Within B2GP-PLYP-D3(BJ)//ωB97X-D3(BJ), the gas-phase ion-pair formation e⁻ + InMe3(NH3) → InMe2(NH3)⁺ + CH3⁻ + e⁻ (remark: not checked against measurements) is found to have an E_th (thermochemical, 0 K) of 7.82 eV.